| crystal | space group | system | functional | remark | result |
|---|---|---|---|---|---|
| Mn₂FeB₂ (101) | P4/mbm | 9.0-Å-thick slab | BEEF-vdW | - | work function 4.50 eV |
| Sc4PtIn3 | P4/mmm | (110) surface, 11.4 Å film | DFT-PBEsol | - | density of states within about 0.2 eV of the Fermi level 0.750 states/eV per atom |
| SnSSe | P63mc | sheet, 1 layer | r²SCAN+D3(BJ) | - | mean distance to the nearest neighbour 2.627 Å; height between the outermost atoms 3.042 Å; lattice constant a 3.739 Å |
| HfTiSnS6 | P3m1 | neutral Sn-on-Ti antisite, 36-atom cell | rVV10 | - | computed gap between filled and empty levels 0.000 eV |
| Sc₂NbZn | P4/mmm | titanium-on-niobium substitution, sublattice concentration 1/8 | hybrid DFT (HSE06) | doubtful: the average over energy may be far from the value at the Fermi level itself, and can even change the other way | density of states within about 0.4 eV of the Fermi level 0.628 states/eV per atom |
| Nb₂C | P3̄m1 | gold-on-niobium substitution, sublattice concentration 1/18 | SCAN+rVV10 | doubtful: it includes the strain energy of another functional's geometry | substitution energy 2.24 eV |
| InSbTe₃ | Pnma | atomically thin sheet, layer number N = 1 | r²SCAN+D3(BJ) | - | mean distance to the nearest neighbour 2.772 Å; height between the outermost atoms 5.735 Å; lattice constant a 4.403 Å; lattice constant b 10.80 Å |
| BiI | P-1 | neutral I vacancy (site 3 of 4), 32-atom cell, Bi-rich | r²SCAN+D3(BJ) | - | formation energy 1.27 eV |
| Tl₆SePo₂ (100) | C2/m | 8.9-Å-thick slab | hybrid DFT (HSE06) | - | density of states within about 0.2 eV of the Fermi level 0.052 states/eV per atom |
| HfTiCr₄ | F4̄3m | neutral antisite chromium on the titanium sublattice, pure-element reservoirs, 24-atom supercell | SCAN+rVV10 | doubtful: it includes the strain energy of another functional's geometry | formation energy 1.76 eV |
| RbK₂I₃ (010) | Immm | 10.7-Å-thick slab | PBEsol+D3(BJ) | - | electron affinity 1.88 eV |
| Ca₂CuO₃ | Immm | selenium-on-copper substitution, sublattice concentration 1/5 | optPBE-vdW | - | density of states within about 0.4 eV of the Fermi level 0.122 states/eV per atom |
| Ba₂Au₇Sn | P4̄m2 | zinc-on-tin substitution, sublattice concentration 1/4 | BEEF-vdW | - | density of states within about 0.4 eV of the Fermi level 0.355 states/eV per atom |
| Rh₂PdZn₃ | P4/mmm | - | DFT (r2SCAN) | - | lattice constant a 3.002 Å; lattice constant c 8.976 Å; density 10.44 g/cm³; mean distance to the nearest neighbour 2.582 Å; shortest distance between two atoms 2.568 Å |
| HfPd₆Ag | P4/mmm | magnesium-on-silver substitution, sublattice concentration 1/4 | PET-MAD-S 1.6 (machine-learned potential) | - | substitution energy -1.73 eV |
| RhAuIn4 | P4/mmm | (101) surface, 7.4 Å film | DFT-PBEsol | - | surface energy 0.83 J/m2 |
| Zr₃Re₈Al | P3m1 | - | DFT-PBEsol | - | density of states within about 0.4 eV of the Fermi level 0.753 states/eV per atom |
| B2 LuCd (110) | - | 12.8-Å-thick slab | rev-vdW-DF2 | - | work function 3.86 eV |
| SrAl | - | thin film exposing the (101̄0) face, thickness of about 12 Å, with substitution of the outermost Al by In | DFT-PBEsol | - | density of states within about 0.2 eV of the Fermi level 1.001 states/eV per atom |
| BaIrGe (001) | P2₁3 | 6.7-Å-thick slab | DFT-PBEsol | - | density of states within about 0.2 eV of the Fermi level 0.458 states/eV per atom |
| Mg₂Zr₂Ti | I4/mmm | - | DFT-PBEsol | - | density of states within about 0.2 eV of the Fermi level 0.668 states/eV per atom; shear modulus (Hill average) 37.02 GPa; Young's modulus (Hill average) 93.95 GPa; elastic constant C11 149.6 GPa; elastic constant C12 18.11 GPa; elastic constant C13 44.62 GPa |
| Ca2AgCu2 | C2/c | (010) surface, 11.1 Å film | DFT (r2SCAN) | - | work function 3.10 eV |
| GaAl3P2Sb2 | Cm | (010) surface, 6.2 Å film | HISS | - | computed smallest direct gap 1.087 eV |
| InAl₃Sb₄ (010) | Cm | 4.4-Å-thick slab | hybrid DFT (HSE06) | - | electron affinity 3.50 eV |